Calculations on a C dangling bond (backed by three Si) near the interface of nitrided SiO2 on 4H-SiC(11-20) (0.8 Å into the 4H-SiC from interface 2) with HSE (remark: one site in one model; this method missed its lab check) yield an isotropic C-13 hyperfine coupling of the atom with the most spin (charge state 0) of 99.2 MHz.